Simulation summary

We ran r2SCAN molecular dynamics on a recoiling O atom in InGaZnO4 (layered, Ga/Zn-ordered structure, axes b < a < c, bonded to 2 Ga and 2 Zn, 182-atom cell at 0 K, kicked about 3° off [-100], 58° from pointing at a bonded neighbour, on a line that passes 0.5 Å from the Ga atom 3.9 Å ahead, one trajectory after a recoil of 24.8 eV) and found that its number of vacant Ga sites left is 0.00, its number of vacant In sites left is 0.00, its number of vacant O sites left is 1, its number of vacant Zn sites left is 0.00, its number of atoms left out of place (interstitial, shifted or on another element's site) is 1 and its number of atoms that took a like atom's site is 0.00.